Formula; Space group; Case; Theory; Calculated band gap [eV]
monoclinic Pb₄S₂SeTe; P2/m; under biaxial strain of -1.5% in the (001) plane; HSE06; 0.35